Cs2PtTeO6 [P-3m1, No. 164] was studied in PBEsol, where its cell volume per atom equals 19.2 Å3/atom.
NbTaCo3Ir [R3m, No. 160] was studied in HSE06 (remark: doubtful), where its min. optical phonon freq. at Γ (imag. as negative) equals 85.34 cm-1.
ScMnGe [P4/nmm, No. 129] was studied in HISS, where its net spin moment equals 1.29 μB per atom.
L12 AgCu3 [Pm-3m] was studied in r2SCAN, where its cell volume per atom equals 13.1 Å3/atom.
Within r2SCAN, CsCdInP2 [C2/m, No. 12] is found to have an electron effective mass of 0.18 m_e.
C4H5ClN2O4 [P21/c, No. 14] was studied in revPBE0, where its calculated E_gap equals 5.46 eV.
Within PBE0-1/3, ordered AlAs0.125P0.375Sb0.5 [C2, No. 5] is found to have a calculated E_gap of 2.90 eV.
Within r2SCAN+rVV10, Sn2MoSe2Te4 [P3m1, No. 156] is found to have a density of 6.881 g/cc, a mean nearest-neighbor separation of 3.071 Å, a unit cell dimension a of 3.339 Å, a unit-cell edge length c of 25.04 Å and an avg. NN distance at the Sn site (6 neighbors) of 3.338 Å.
Within r2SCAN, CaGa2GeO6 [R-3, No. 148] (remark: doubtful) is found to have a directional harmonic mean hole mass ⟨1/mh*⟩⁻¹ of 1.647 m_e.
hexagonal CrSi2 (+1% uniaxial strain along [0001], other dimensions held) was studied in r2SCAN, where its calculated E_gap equals 0.58 eV. In the lab, unstrained CrSi2 (P6222) shows a band gap of 0.3 eV (300 K).
Within PET-OMat-S (machine-learned potential), CrRh5 [P4/mmm, No. 123] is found to have a min. optical phonon freq. at Γ (imag. as negative) of 92.90 cm-1.
Within PBEsol, SrGeSb2O8 [C2/m, No. 12] (remark: doubtful) is found to have a directional harmonic mean hole mass ⟨1/mh*⟩⁻¹ of 2.354 m_e.
Co2Pd2Mn [I4mm, No. 107] was studied in PET-OMat-S (machine-learned potential), where its min. optical phonon freq. at Γ (imag. as negative) equals 94.42 cm-1.
Within HSE06, Cu2ZnSnS4 [Ama2, No. 40] (+2.4% uniaxial strain along [100]) is found to have a calculated E_gap of 0.00 eV.
Within r2SCAN+rVV10, TaTi4S6Se4 [P3m1, No. 156] is found to have a formation enthalpy of -1.40 eV per atom.
Within r2SCAN, CaPdGa [P21/c, No. 14] is found to have a cell volume per atom of 20.7 Å3/atom.